Computed values

compound; case; functional; remark; ¹¹⁵In isotropic hyperfine coupling constant [MHz]; ¹¹⁵In A-tensor principal value (smallest by absolute value) [MHz]; intermediate-magnitude principal value of the ¹¹⁵In hyperfine tensor [MHz]; ¹¹⁵In HFCC (largest-magnitude principal component) [MHz]
low-density a-InGaZnO4 model with ρ = 5.53 g·cm⁻³; "In atom (neighbours O at 2.09, 2.17, 2.20, 2.23 and 2.56 Å; nearest metal Ga at 2.95 Å; 1.97 Å from the defect) at an O vacancy (charge +1; the missing O was bonded to 2 In and 1 Ga; nearest metals In at 2.0 Å, Ga at 2.0 Å, In at 2.7 Å, Ga at 2.9 Å and Zn at 3.3 Å)"; LAK on r2SCAN geometries; "not checked against measurements; a learned potential made the glass; the isotropic part lacks core polarization; this form is never the stable one in HSE06"; 1390; 1319; 1325; 1528